Simulation summary

| Formula | Space group | System | Theory | Remark | Result |
|---|---|---|---|---|---|
| Ti2Zr2Si3GeTe4 | #42 | - | PBEsol | doubtful | density of states N(E) averaged over approximately E_F ± 0.4 eV 0.257 states/eV per atom |
| Ti5Pt6W | #65 | - | HSE06 | - | density of states N(E) averaged over approximately E_F ± 0.4 eV 0.607 states/eV per atom |
| CoHfGe | #62 | +1.5% [010] uniaxial strain | BEEF-vdW | - | density of states N(E) averaged over approximately E_F ± 0.4 eV 0.748 states/eV per atom; strain energy per atom 1.777 meV per atom; uniaxial stress (tension positive) 2.372 GPa |
| W4V2C3N3 | #156 | - | r2SCAN+D3(BJ)-ATM+SOC | - | density of states N(E) averaged over approximately E_F ± 0.4 eV 0.281 states/eV per atom |